| compound | system | theory | remark | result |
|---|---|---|---|---|
| the aqueous cleavage of the Si-Si bond of Si(OH)2F-SiH3 (a cluster model of silicon) by F⁻ | 3 further explicit waters, etchant at 1 mol/L, associative path | r2SCAN-D4/SMD//B3LYP-D4 | this method missed its lab check; the change with temperature is unreliable | log10 of the per-bond transition state theory rate in s⁻¹ at 80 °C in 1 M etchant 4.2 |
| bare C54-TiSi2(001) slab | reaction MoO2Cl2 → MoO2Cl* + Cl*, 1.57 nm² cell, gas at 10 Pa | transition-state theory on rev-vdW-DF2//r2SCAN+rVV10 | this method missed its lab check on sticking probabilities; no saddle was found; other bonds change too; the product can fall back, so it assumes a further step that takes 1 s; the slab has a lower form | log₁₀ of the net reaction rate per surface site (s⁻¹) at 150 °C, side reactions ignored 0.2; log₁₀ of the net reaction rate per surface site (s⁻¹) at 250 °C, side reactions ignored 0.3; log₁₀ of the net reaction rate per surface site (s⁻¹) at 350 °C, side reactions ignored 0.4; log₁₀ of the net reaction rate per surface site (s⁻¹) at 450 °C, side reactions ignored 0.5 |